Simulation summary

Compound	Case	Theory	Remark	Result
cluster of 3 Rh atoms on the bare monoclinic ZrO2(-111) surface	most stable structure located, not reacted with the substrate	DFT (PBEsol)	the same calculation in r2SCAN+rVV10 missed its lab check; rests on an intact structure that is metastable against reacting with the surface	binding energy per atom against isolated adatoms (positive if bound) 0.86 eV; energy to detach one atom as an isolated adatom 0.92 eV
Ta cluster with 6 atoms on Rh(111)	most stable structure located, not reacted with the substrate	r2SCAN+rVV10	this method missed its lab check; a larger cell may hold a lower, longer shape; the slab's magnetism may be an artefact	binding energy per atom against isolated adatoms (positive if bound) -0.18 eV; energy per atom relative to the bulk metal 0.40 eV; binding energy per atom against free atoms (positive if bound) 7.90 eV; energy to split into adsorbed clusters of 4 and 2 atoms 0.28 eV; energy to split into adsorbed clusters of 3 and 3 atoms 0.61 eV
a 2-atom Zn cluster on bare RuO2(110)	lowest form found, unreacted with the surface	DFT (PBEsol)	the same calculation in r2SCAN+rVV10 missed its lab check; the slab's magnetism may be an artefact	binding energy per atom against isolated adatoms (positive if bound) 0.59 eV; energy to detach one atom as an isolated adatom 1.17 eV; energy per atom relative to the bulk metal -0.20 eV; binding energy per atom against free atoms (positive if bound) 1.79 eV
cluster of 5 tantalum atoms on a silanized, (101)-oriented α-cristobalite SiO2 substrate with 2.4 trimethylsilyloxy and 2.4 OH groups per square nanometre	most stable structure located, not reacted with the substrate	r2SCAN+rVV10	this method missed its lab check; an atom lies within the surface; may include a change of the surface itself; rests on an intact structure that is metastable against reacting with the surface	binding energy per atom against isolated adatoms (positive if bound) 4.08 eV; energy to detach one atom as an isolated adatom 5.90 eV
a 6-atom In cluster on W(110), with half a layer of O in threefold hollows (2×1)	lowest form found, unreacted with the surface	RPBE	the same calculation in r2SCAN+rVV10 missed its lab check; a larger cell may hold a lower, longer shape; the flat form isn't level	binding energy per atom against isolated adatoms (positive if bound) -0.10 eV; binding energy per atom against free atoms (positive if bound) 1.97 eV; energy to split into adsorbed clusters of 3 and 3 atoms -0.55 eV
a 4-atom Co cluster on bare wurtzite ZnO(10-10)	lowest form found, unreacted with the surface	r2SCAN+rVV10	this method missed its lab check; rests on an intact structure that is metastable against reacting with the surface; the flat form isn't level	binding energy per atom against isolated adatoms (positive if bound) 0.69 eV; energy to detach one atom as an isolated adatom 1.01 eV; binding energy per atom against free atoms (positive if bound) 3.17 eV; energy to split into adsorbed clusters of 2 and 2 atoms 1.07 eV
a 2-atom Au cluster on Si(111), with one H on each top Si atom	lowest form found, including any reaction with the surface	r2SCAN+rVV10	this method missed its lab check; it reacts with the surface, and a lower structure may well be missing	binding energy per atom against isolated adatoms (positive if bound) 0.99 eV
adsorbed 6-atom Mo cluster on hydroxylated monoclinic-phase HfO2(-111) carrying 2.3 terminal and 2.3 bridging OH per nm²	most stable structure located, not reacted with the substrate	rev-vdW-DF2	the same calculation in r2SCAN+rVV10 missed its lab check; the intact adatom is only metastable; rests on an intact structure that is metastable against reacting with the surface	binding energy per atom against isolated adatoms (positive if bound) 2.63 eV; energy to detach one atom as an isolated adatom 3.78 eV
Nb cluster with 4 atoms on Ir(111)	most stable structure located, not reacted with the substrate	r2SCAN+rVV10	this method missed its lab check	binding energy per atom against isolated adatoms (positive if bound) -0.36 eV; energy to detach one atom as an isolated adatom -0.38 eV; energy per atom relative to the bulk metal 0.04 eV; binding energy per atom against free atoms (positive if bound) 6.72 eV; energy to split into adsorbed clusters of 2 and 2 atoms -0.38 eV
cluster of 6 antimony atoms on the otherwise adsorbate-free (110) face of rutile TiO2	most stable structure located, not reacted with the substrate	r2SCAN+rVV10	this method missed its lab check; depends on the slab's thickness	binding energy per atom against isolated adatoms (positive if bound) 1.19 eV; energy to detach one atom as an isolated adatom 1.18 eV; binding energy per atom against free atoms (positive if bound) 2.50 eV; energy to split into adsorbed clusters of 4 and 2 atoms 1.13 eV; energy to split into adsorbed clusters of 3 and 3 atoms 0.60 eV
Re_6 cluster on the clean AlN(10-10) surface	most stable structure located, not reacted with the substrate	HSE06+D3(BJ)//r2SCAN+rVV10	the same calculation in r2SCAN+rVV10 missed its lab check; a larger cell may hold a lower, longer shape; the program warned about an electronic state; the flat form isn't level	binding energy per atom against isolated adatoms (positive if bound) 2.57 eV; binding energy per atom against free atoms (positive if bound) 5.16 eV; energy to split into adsorbed clusters of 4 and 2 atoms 4.16 eV
adsorbed rhenium cluster of 6 atoms on clean distorted cubic TaN(100)	most stable structure located, not reacted with the substrate	DFT (PBEsol)	the same calculation in r2SCAN+rVV10 missed its lab check; rests on an intact structure that is metastable against reacting with the surface; a soft, vacancy-free slab, unlike the real crystal	binding energy per atom against isolated adatoms (positive if bound) 1.76 eV; energy to detach one atom as an isolated adatom 1.62 eV; energy per atom relative to the bulk metal 2.04 eV; binding energy per atom against free atoms (positive if bound) 6.74 eV; energy to split into adsorbed clusters of 4 and 2 atoms 2.86 eV; energy to split into adsorbed clusters of 3 and 3 atoms 3.44 eV
Mo_2 cluster on monolayer MoTe2	most stable structure located, not reacted with the substrate	DFT (PBEsol)	the same calculation in r2SCAN+rVV10 missed its lab check; an atom lies within the surface; the cluster lies on the sheet's other side; rests on an intact structure that is metastable against reacting with the surface	binding energy per atom against isolated adatoms (positive if bound) -1.04 eV; energy to detach one atom as an isolated adatom -2.07 eV
Ag_6 cluster on the clean RuAl(110) surface	most stable structure located, not reacted with the substrate	r2SCAN+rVV10	this method missed its lab check; a larger cell may hold a lower, longer shape; the program warned about an electronic state; the slab's magnetism may be an artefact	binding energy per atom against isolated adatoms (positive if bound) 0.34 eV; energy to detach one atom as an isolated adatom 0.52 eV; energy per atom relative to the bulk metal 0.05 eV; binding energy per atom against free atoms (positive if bound) 3.12 eV; energy to split into adsorbed clusters of 4 and 2 atoms 0.70 eV; energy to split into adsorbed clusters of 3 and 3 atoms 0.83 eV
a 4-atom Bi cluster on a free monolayer of MoS2, with one top S in 16 missing	lowest form found, unreacted with the surface	r2SCAN+rVV10	this method missed its lab check; each separated part has a vacancy of its own	binding energy per atom against isolated adatoms (positive if bound) -0.66 eV; energy to detach one atom as an isolated adatom 0.03 eV; energy to split into adsorbed clusters of 2 and 2 atoms 1.34 eV
6-atom Sb cluster on clean beta-phase Si3N4(0001)	most stable structure located, not reacted with the substrate	DFT (PBEsol)	the same calculation in r2SCAN+rVV10 missed its lab check; a larger cell may hold a lower, longer shape; the surface is metastable, as it has a lower form; the flat form isn't level	binding energy per atom against isolated adatoms (positive if bound) 0.58 eV; energy to detach one atom as an isolated adatom 0.38 eV; binding energy per atom against free atoms (positive if bound) 3.89 eV; energy to split into adsorbed clusters of 4 and 2 atoms -1.47 eV